We ran r2SCAN on La3AuN3 (space group P4/mmm) (+2.25% uniaxial strain along [100], other dimensions held) and found that its mean distance to the nearest neighbour is 2.339 Å, its shortest distance from N to its first shell of neighbours is 2.095 Å and its longest distance from N to its first shell of neighbours is 2.694 Å.

When BaPd2Cd (space group Pmmn) (on the lattice of BaPd2Ga) is calculated with r2SCAN, the mean distance to the nearest neighbour is 2.805 Å and the mean distance from the Cd site to its 6 nearest neighbours is 2.689 Å.

We ran PBEsol on FeNi (space group Pmma) (on the lattice of FePd) and found that its mean distance to the nearest neighbour is 2.607 Å and its mean distance from the Ni site to its 12 nearest neighbours is 2.650 Å.

When LaPtSnSi (space group Cmcm) (on the lattice of LaPtGeSi) is calculated with r2SCAN, the mean distance to the nearest neighbour is 2.625 Å and the mean distance from the Sn site to its 3 nearest neighbours is 2.614 Å.